First-principles data

## Na₂SnF₆ in P3̄1m
GGA-PBEsol results
elastic constant C33: 67.90 GPa
elastic constant C44: 31.98 GPa
Poisson's ratio (Voigt–Reuss–Hill average): 0.274
longitudinal sound velocity vl (polycrystalline): 4.410 km/s
polycrystalline shear wave velocity: 2.459 km/s
Debye temperature from elastic constants: 339.8 K

## ScCoFeGe2 in I-4m2
DFT-LDA results
elastic constant C33: 263.5 GPa
elastic constant C44: 72.00 GPa
Poisson's ratio (Voigt–Reuss–Hill average): 0.304
longitudinal sound velocity vl (polycrystalline): 5.964 km/s
polycrystalline shear wave velocity: 3.165 km/s
Debye temperature from elastic constants: 437.3 K

## SrRhSi in P4/nmm
HSE06 hybrid DFT results
elastic constant C33: 27.41 GPa
elastic constant C44: 21.83 GPa
Poisson's ratio (Voigt–Reuss–Hill average): 0.177
longitudinal sound velocity vl (polycrystalline): 4.103 km/s
polycrystalline shear wave velocity: 2.569 km/s
Debye temperature from elastic constants: 289.9 K

## PdGaO₂ in P6₃/mmc
GGA-PBEsol results
elastic constant C33: 574.1 GPa
elastic constant C44: 43.43 GPa
Poisson's ratio (Voigt–Reuss–Hill average): 0.320
longitudinal sound velocity vl (polycrystalline): 6.132 km/s
polycrystalline shear wave velocity: 3.158 km/s
Debye temperature from elastic constants: 470.4 K

## KSrTi₂O₆ in P4/mmm
GGA-PBEsol results
elastic constant C33: 343.8 GPa
elastic constant C44: 92.59 GPa
Poisson's ratio (Voigt–Reuss–Hill average): 0.249
longitudinal sound velocity vl (polycrystalline): 8.356 km/s
polycrystalline shear wave velocity: 4.833 km/s
Debye temperature from elastic constants: 700.1 K

## W2Se3Te in P-6m2
r2SCAN+D3(BJ) results
elastic constant C33: 52.02 GPa
elastic constant C44: 17.68 GPa
Poisson's ratio (Voigt–Reuss–Hill average): 0.199

## HfZrN₂ in P3̄m1
GGA-PBEsol results
elastic constant C33: 554.4 GPa
elastic constant C44: 134.1 GPa
Poisson's ratio (Voigt–Reuss–Hill average): 0.244
longitudinal sound velocity vl (polycrystalline): 6.819 km/s
polycrystalline shear wave velocity: 3.967 km/s
Debye temperature from elastic constants: 578.8 K

## BaMgPt₂In in I4̄m2
GGA-PBEsol results
elastic constant C33: 133.4 GPa
elastic constant C44: 25.83 GPa
orientationally averaged unscreened plasma frequency: 4.659 eV
Drude ħω_p (ab-plane component): 4.687 eV
Drude plasma energy ħω_p along the c axis: 4.603 eV
(ρλ)_avg over directions: 15.06 10⁻¹⁶ Ω m²

## Ti₅In in P6̄2m
GGA-PBEsol results
elastic constant C33: 215.2 GPa
elastic constant C44: 48.59 GPa
Poisson's ratio (Voigt–Reuss–Hill average): 0.308
longitudinal sound velocity vl (polycrystalline): 5.779 km/s
polycrystalline shear wave velocity: 3.043 km/s
Debye temperature from elastic constants: 391.5 K

## W₃Mo₃SnGe in R3
GGA-PBEsol results
elastic constant C33: 390.6 GPa
elastic constant C44: 137.7 GPa
Poisson's ratio (Voigt–Reuss–Hill average): 0.296
longitudinal sound velocity vl (polycrystalline): 5.532 km/s
polycrystalline shear wave velocity: 2.975 km/s
Debye temperature from elastic constants: 395.2 K

## RbHgInF₆ in P312
GGA-PBEsol results
elastic constant C33: 22.19 GPa
elastic constant C44: 10.48 GPa
Poisson's ratio (Voigt–Reuss–Hill average): 0.343
longitudinal sound velocity vl (polycrystalline): 2.815 km/s
polycrystalline shear wave velocity: 1.376 km/s
Debye temperature from elastic constants: 170.3 K

## MoNi₅ in P6̄2m
HSE06 hybrid DFT results
elastic constant C33: 427.4 GPa
elastic constant C44: 52.18 GPa
Poisson's ratio (Voigt–Reuss–Hill average): 0.361
longitudinal sound velocity vl (polycrystalline): 5.919 km/s
polycrystalline shear wave velocity: 2.761 km/s
Debye temperature from elastic constants: 415.0 K

## Ni2CuIn3 in P-3m1
GGA-PBEsol results
elastic constant C33: 214.5 GPa
elastic constant C44: 32.86 GPa
Poisson's ratio (Voigt–Reuss–Hill average): 0.361
longitudinal sound velocity vl (polycrystalline): 4.327 km/s
polycrystalline shear wave velocity: 2.018 km/s
Debye temperature from elastic constants: 272.4 K

## MgHfF₆ in R3̄
revPBE0+SOC results
elastic constant C33: 101.4 GPa
elastic constant C44: 57.51 GPa
Poisson's ratio (Voigt–Reuss–Hill average): 0.278
longitudinal sound velocity vl (polycrystalline): 5.445 km/s
polycrystalline shear wave velocity: 3.018 km/s
Debye temperature from elastic constants: 395.5 K

## ZrV₂Ru₃ in P4/mmm
GGA-PBEsol results
elastic constant C33: 319.5 GPa
elastic constant C44: 66.75 GPa
orientationally averaged unscreened plasma frequency: 4.279 eV
Drude ħω_p (ab-plane component): 4.661 eV
Drude plasma energy ħω_p along the c axis: 3.388 eV
(ρλ)_avg over directions: 9.775 10⁻¹⁶ Ω m²

## ZrTi₂S₂Se₄ in P3m1
rVV10 results
elastic constant C33: 44.03 GPa
elastic constant C44: 11.71 GPa
Poisson's ratio (Voigt–Reuss–Hill average): 0.243